DFT results

At the r2SCAN+U shifted to the HSE06 gap level, GaVF₄ [C2/c] shows a calculated onset energy in excess of the band gap Eg of 0.01 eV, a direct absorption onset at α = 10 μm⁻¹ of 2.71 eV, an absorption coefficient at 589 nm from direct transitions of 0.00 per μm and a photovoltaic efficiency limit of a 0.5 μm film from direct optical transitions of 11.1 %.

According to r2SCAN, LaScPd₂Sn₂ [P-3m1] has a Sc quadrupolar coupling constant CQ (absolute value) of 9.70 MHz, a max. NQR freq. (Sc) of 2.08 MHz, an electric field gradient Vzz at Pd of 5.73 ×10²¹ V/m², an asymmetry parameter of the electric field gradient at Pd of 0.00, a Pd quadrupolar coupling constant CQ (absolute value) of 91.5 MHz and a max. NQR freq. (Pd) of 27.5 MHz.